Simulation summary

According to r²SCAN+rVV10 on r²SCAN geometries, one K interstitial in porous carbon-doped oxide (SiCOH) with a methyl-to-Si ratio of 2/3 (q = 0, cell-to-cell mean) (remark: not checked against measurements; the glass is a bond-switching model; charge or spin leaves the guest in some cells) has an E_m for migration 10 Å away from the lowest-energy site of 0.33 eV.
At the rev-vdW-DF2 level, interstitial hydrogen just below the Al/Ir-terminated (110) surface of IrAl (H areal density 2.0 nm⁻², energetically preferred site between 2.15 and 4.3 Å deep) shows a largest shift in a host atom's position of 0.19 Å and an E_strain(host) of 0.41 eV.
According to r2SCAN, an O atom (bonded to 2 In and 1 Ga at 1.88 to 2.19 Å) in a-InGaZnO (In:Ga:Zn = 1:1:2) (quenched structure 2, no defects) (remark: such values missed their lab check; a learned potential made the glass) has a ¹⁷O quadrupolar coupling constant C_Q of 4.54 MHz and a quadrupole asymmetry parameter η of 0.62.
At the PBEsol (partly with r²SCAN force constants) + T-matrix and Boltzmann transport level, Sn(As) in indium arsenide (q = -1, n_def = 1 × 10²⁰ cm⁻³, no scattering by free carriers) (remark: the same calculation in r2SCAN missed its lab check on dopants that give free carriers; the defect's scattering is probably a little low; the host's gap nearly or wholly closes in this functional) shows a mean defect scattering rate of 0.5 THz phonons of 0.077 ns⁻¹, a mean defect scattering rate of 1 THz phonons of 6.3 ns⁻¹, a mean defect scattering rate of 1.5 THz phonons of 53 ns⁻¹ and a mean defect scattering rate of 2 THz phonons of 45 ns⁻¹.